Computed values

Task: estimate the HSE06 on r2SCAN geometries result for an O atom (bonded to 3 In and 1 Zn; 3.39 Å from the defect) at an O vacancy holding two H (charge 0; as two H on metals; the missing O was bonded to 1 In, 1 Ga and 2 Zn; nearest metals Ga at 1.9 Å, Zn at 2.2 Å, In at 2.4 Å, Zn at 2.5 Å and Ga at 3.5 Å) in amorphous InGaZnO4 (cooled at 3 K/ps) (remark: such values missed their lab check; a learned potential made the glass).
Answer: quadrupole coupling C_Q of ¹⁷O 2.62 MHz